Calculated properties

When a single Mg adatom on Ru(0001), with a full layer of H in fcc hollows is calculated with r2SCAN+rVV10, the closest H separation at the diffusion saddle point (lowest-barrier hop) is 1.86 Å, the height above the topmost atom of the clean surface at the saddle point of the lowest-barrier hop is 1.19 Å, the QTAIM (Bader) charge at the saddle point of the lowest-barrier hop is 1.22 e and the absolute Hirshfeld spin moment of the adatom at the saddle point of the easiest hop is 0.25 Bohr magnetons.